Formula; Space group; experimental value; Functional; ΔEf [eV/atom]
elpasolite Cs2NaLaF6; -; -; r²SCAN; -3.54
LiH; R3m; LiH (NaCl type, Fm-3m): formation enthalpy = -91 kJ/mol (298 K); GGA-PBE; -0.38
BaSn; Cmcm, #63; -; GGA-PBE; -0.72
LuNiB4; Cmmm, #65; -; GGA-PBE; -0.55